According to SCAN+rVV10, rhodium silver silicide (Rh$_{2}$AgSi) (P4/mmm) has a density of states within about 0.2 eV of the Fermi energy of 0.442 states/eV per atom and a Fermi-surface average of v$_{F}$ of 5.495 10⁵ m/s.

According to PBEsol, a CmAs(001) slab (Fm$\bar{3}$m) (5.8-Å-thick slab) has a density of states within about 0.2 eV of the Fermi energy of 0.163 states/eV per atom and a maximum atom-resolved spin moment of 6.660 Bohr magnetons.